formula; symmetry; system; functional; remark; result
α-aluminum(III) oxide; R-3c; Znᵢ; DD-RSH-CAM; "a lower state may be missing; the host's gap may be too wide; this method missed its lab check"; "(0/2+) defect level above the top of the valence band 7.95 eV; (0/2+) defect level below the bottom of the conduction band 2.03 eV; (2−/0) defect level above the top of the valence band 9.02 eV; (2−/0) defect level below the bottom of the conduction band 0.96 eV; (4−/2−) defect level above the top of the valence band 9.31 eV; (4−/2−) defect level below the bottom of the conduction band 0.67 eV"
beta-trisilicon tetranitride; -; P_N, N site with Si coordination number 3 and average bond distance 1.74 Å, supercell moment 1 μB for charge +1, 0 μB for charge 0, metastable atomic arrangement for charge +1; DFT-HSE06; one charge is never the lowest (negative U); "(0/+) defect level above the top of the valence band 0.85 eV; donor ionization energy (0/+) 4.92 eV"
InAl7N8; Cm; Bi on In's site, an ordered alloy; DD-RSH-CAM; "spin-orbit coupling matters here, and is left out; a charge may not be stable"; "acceptor ionization energy (−/0) 5.14 eV; (−/0) defect level below the bottom of the conduction band 0.08 eV"
Pd on W's site in free-standing monolayer 2H-WSe2; -; -; rev-vdW-DF2; such values missed their lab check; "(2−/−) defect level above the top of the valence band 1.99 eV; (2−/−) defect level below the bottom of the conduction band -0.39 eV; (-1/-2) charge transition level relative to the vacuum level -3.32 eV"
alpha-quartz silicon(IV) oxide; -; Pd_Si, total magnetic moment 1 μB for q = +1 and 2 μB for q = 0; DFT-r2SCAN; "the spin is unsure; a lower state was found; this method missed its lab check"; "(0/+) defect level above the top of the valence band 0.43 eV; donor ionization energy (0/+) 6.18 eV"
monoclinic ZrO2; P21/c; interstitial Na; r²SCAN with HSE06 band edges + a polaron self-interaction correction; "a lower state may be missing; the host's gap may be too narrow"; "(0/+) defect level above the top of the valence band 4.69 eV; donor ionization energy (0/+) 0.51 eV"
added Ga atom in a-Si₂N₂O; -; ground-state site in each structural model, averaged over models; HSE06 on r²SCAN geometries; "not checked against measurements; a learned potential made the glass; the guest binds to a flaw of the glass in some cells"; (+/3+) defect level above the top of the valence band 0.55 eV
wurtzite zinc monoxide; -; As_Zn; r²SCAN with HSE06 band edges; "an unsure finite-size correction; the host's gap may be too narrow"; "(+/3+) defect level above the top of the valence band 1.56 eV; (+/3+) defect level below the bottom of the conduction band 0.99 eV"
hafnon (hafnium(IV) silicate); -; P_Si, total magnetic moment 1 μB for q = 0 and 0 μB for q = -1; HISS; "one charge is never the lowest (negative U); it has rearranged away from the named sites; this method missed its lab check"; "acceptor ionization energy (−/0) 5.55 eV; (−/0) defect level below the bottom of the conduction band 2.66 eV"
4H-SiC; P63mc; Mo on C's site, on the 2b site with 4 Si neighbours at a mean 1.88 Å; DD-RSH-CAM; less sure for a partly filled d or f shell; "acceptor ionization energy (−/0) 3.12 eV; (−/0) defect level below the bottom of the conduction band 0.22 eV"
beta-gallium sesquioxide; -; As_O, O site with Ga coordination number 3 and average bond distance 1.91 Å, supercell moment 0 μB for charge +3, 1 μB for charge +2, metastable atomic arrangement for charge +3; DD-r²SCAN; "it has rearranged away from the named sites; one charge is never the lowest (negative U)"; "(2+/3+) defect level above the top of the valence band 3.15 eV; (2+/3+) defect level below the bottom of the conduction band 2.39 eV"
lead zirconate titanate 50/50; R3m; Sb_Pb, at the 3a Wyckoff position with 9 O nearest neighbours, average distance 2.77 Å; r²SCAN with HSE06 band edges; "the host's gap is unsure; this method missed its lab check"; "(+/3+) defect level above the top of the valence band 0.65 eV; (+/3+) defect level below the bottom of the conduction band 3.23 eV"
cubic diamond (carbon); -; As_C, total magnetic moment 0 μB for q = +1 and 1 μB for q = 0; DFT-r2SCAN; "depends on the cell's size; this method missed its lab check"; "(0/+) defect level above the top of the valence band 4.32 eV; donor ionization energy (0/+) 0.03 eV"
m-hafnium(IV) oxide; -; N_O-F_O, most stable geometry for each charge state; DFT-HSE06; "the pair may not be bound; its two charges lie on unlike sites or axes; not checked against measurements"; "(0/3+) defect level above the top of the valence band 1.50 eV; pressure derivative of the (+3/0) level position above the valence-band maximum -5 meV/GPa; ∂(E_CBM − ε(+3/0))/∂P 6 meV/GPa"
Te on P's site in free-standing monolayer phosphorene; -; -; DFT-HSE06; such values missed their lab check; "(0/+) defect level above the top of the valence band 0.49 eV; donor ionization energy (0/+) 1.10 eV; (+1/0) charge transition level relative to the vacuum level -4.97 eV"
wurtzite InN; P63mc; interstitial Ru; DD-RSH-CAM; "an unsure finite-size correction; a lower state may be missing; less sure for a partly filled d or f shell; this method missed its lab check"; "(2+/3+) defect level above the top of the valence band 0.41 eV; (2+/3+) defect level below the bottom of the conduction band 0.27 eV"